- Sb2WO6 [P-1], Cl_O center (site 12 of 12), 1 out of 24: optB88-vdW (remark: doubtful) net magnetic moment of the simulation cell (spin only) 0.105 μB, largest local magnetic moment (spin contribution) 0.027 μB
- ordered Hf0.75Zr0.25Se2 [P-3m1], two-dimensional structure, 2 layers thick: HSE06@PBE VBM depth below vacuum 5.9 eV
- In6P3SbAs2 [P31m], C_P center, 1 out of 9: r²SCAN (remark: doubtful: it includes the strain energy of another functional's geometry) substitution energy 3.3 eV
- YScInN3 (11-20) surface [P3m1], 5.0 Å thick: PET-OMAD-S (machine-learned potential) γ_surf 2.3 J/m2
- Bi3SbTe6 [Pm], two-dimensional structure, 2 layers thick: rev-vdW-DF2 cleaving energy 0.3 J/m2
- Ti8CN3 (100) surface [Cmmm], 7.0 Å thick: DFT-LDA D(E) averaged from about 0.2 eV below to about 0.2 eV above E_F 0.994 states/eV per atom
- MoAl5 [P6322], Zn substituting for Al (site 1 of 3), 1 in 30: GGA-PBEsol D(E) averaged from about 0.4 eV below to about 0.4 eV above E_F 0.211 states/eV per atom
- ordered Sc0.75In0.25N (11-20) surface [R-3m], 8.0 Å thick: GGA-PBE electron affinity (EA) 2.9 eV